Simulation summary

Compound & Symmetry & Case & Functional & Remark & Result \\
\hline
zirconium rhodium copper silicide (ZrRhCuSi$_2$) & I$\bar{4}$m2 & (100) surface plane, slab thickness = 5.6 Å & HISS & - & density of states N(E) averaged over approximately E$_F$ ± 0.2 eV 0.615 states/eV per atom \\
USbS & P4/nmm & - & PBEsol & - & density of states N(E) averaged over approximately E$_F$ ± 0.2 eV 1.861 states/eV per atom; electron spin polarization in an energy window around E$_F$ 80.53 %; maximum site-projected spin moment 2.074 μB \\
Sr-Au-Bi compound SrAuBi$_2$ & - & (100) film, slab thickness of about 7 Å, indexed in the ordered cell, Sr atoms nearest the surface replaced with Ca & r2SCAN & - & density of states N(E) averaged over approximately E$_F$ ± 0.2 eV 0.576 states/eV per atom \\
TaWCo4 & P-3m1 & (10-10) surface, 8.1 Å film & EV93 & - & density of states N(E) averaged over approximately E$_F$ ± 0.2 eV 1.386 states/eV per atom \\
Fe-Rh-Pt compound FeRh$_2$Pt & I$\bar{4}$m2 & (100) surface plane, slab thickness = 3.8 Å & vdW-DF-C09 & - & density of states N(E) averaged over approximately E$_F$ ± 0.2 eV 1.606 states/eV per atom; electron spin polarization in an energy window around E$_F$ 0.01 %; maximum site-projected spin moment 3.215 μB \\
V$_3$AsN(110) surface & Cmcm & slab thickness = 8.8 Å & optB88-vdW & - & density of states N(E) averaged over approximately E$_F$ ± 0.2 eV 0.880 states/eV per atom \\
Mg-La-Zn compound Mg$_2$LaZn$_4$ & I4/mmm & (100) surface plane, slab thickness = 3.5 Å & HSE06 & - & density of states N(E) averaged over approximately E$_F$ ± 0.2 eV 0.687 states/eV per atom \\
YHfP2 & R-3m & (11-20) surface, 3.8 Å film & WC & doubtful & density of states N(E) averaged over approximately E$_F$ ± 0.2 eV 0.502 states/eV per atom \\
orthorhombic CoSe$_2$ & - & - & PBEsol & - & density of states N(E) averaged over approximately E$_F$ ± 0.2 eV 0.807 states/eV per atom \\
TiNiSi-type NiMnGe(010) surface & - & slab thickness = 3.6 Å & PBEsol & doubtful: this method may have relaxed the cell to another structure than the given one & density of states N(E) averaged over approximately E$_F$ ± 0.2 eV 0.846 states/eV per atom; electron spin polarization in an energy window around E$_F$ -31.89 % \\
Ti3Te & Pm-3m & (111) surface, 14.1 Å film & WC & - & density of states N(E) averaged over approximately E$_F$ ± 0.2 eV 1.256 states/eV per atom \\
Ni-Cu compound Ni$_4$Cu$_3$ & I4/mmm & - & HSE12s & - & density of states N(E) averaged over approximately E$_F$ ± 0.2 eV 0.289 states/eV per atom; electron spin polarization in an energy window around E$_F$ -25.88 %; maximum site-projected spin moment 0.983 μB \\
TiNiSb & F-43m & (110) surface, 6.2 Å film & v2-sregTM & - & density of states N(E) averaged over approximately E$_F$ ± 0.2 eV 0.729 states/eV per atom \\
HfTi2Al2 & P4/mbm & (100) surface, 11.1 Å film & PBEsol & - & density of states N(E) averaged over approximately E$_F$ ± 0.2 eV 1.169 states/eV per atom \\
Zr$_8$C$_3$N$_2$(110) surface & C2/m & slab thickness = 5.6 Å & HISS & - & density of states N(E) averaged over approximately E$_F$ ± 0.2 eV 0.649 states/eV per atom \\
ScAsTe & - & (010) film, slab thickness of about 8 Å, indexed in the ordered cell, As atoms nearest the surface replaced with Bi & PBEsol & - & density of states N(E) averaged over approximately E$_F$ ± 0.2 eV 0.734 states/eV per atom \\
Mo-Pt-Pd compound MoPtPd & Imm2 & - & HSE06 & - & density of states N(E) averaged over approximately E$_F$ ± 0.2 eV 0.505 states/eV per atom; mean magnitude of the group velocity on the Fermi surface 5.802 10⁵ m/s \\
Cr-Ru-Al compound CrRu$_5$Al$_4$ & P4/mmm & - & GAM & - & density of states N(E) averaged over approximately E$_F$ ± 0.2 eV 0.775 states/eV per atom; electron spin polarization in an energy window around E$_F$ 20.40 %; maximum site-projected spin moment 1.881 μB \\
magnesium scandium nitride (MgSc$_2$N) & P6$_3$/mmc & - & HSEsol & - & density of states N(E) averaged over approximately E$_F$ ± 0.2 eV 0.764 states/eV per atom \\
Ta-W-Al compound Ta$_5$W$_4$Al & P4/mmm & (110) surface plane, slab thickness = 6.9 Å & HSE06 & doubtful & density of states N(E) averaged over approximately E$_F$ ± 0.2 eV 0.686 states/eV per atom \\
Fe-Pt-Au compound FePt$_2$Au & R$\bar{3}$m & (11$\bar{2}$0) surface plane, slab thickness = 8.3 Å & HSE06 & - & density of states N(E) averaged over approximately E$_F$ ± 0.2 eV 0.271 states/eV per atom; electron spin polarization in an energy window around E$_F$ -27.63 %; maximum site-projected spin moment 3.470 μB \\
hafnium rhodium carbide (Hf$_2$Rh$_6$C) & Fm$\bar{3}$m & (111) surface plane, slab thickness = 4.6 Å & r2SCAN & doubtful & density of states N(E) averaged over approximately E$_F$ ± 0.2 eV 1.208 states/eV per atom \\
Ti-Ru-Al compound Ti$_4$Ru$_5$Al & P4/mmm & (101) surface plane, slab thickness = 11.9 Å & HSE06 & - & density of states N(E) averaged over approximately E$_F$ ± 0.2 eV 0.229 states/eV per atom \\
calcium indium iridium germanide (CaIn$_2$Ir$_4$Ge$_4$) & - & (001) film, slab thickness of about 13 Å, indexed in the ordered cell, Ge atoms nearest the surface replaced with Sn & HSE06 & - & density of states N(E) averaged over approximately E$_F$ ± 0.2 eV 0.350 states/eV per atom \\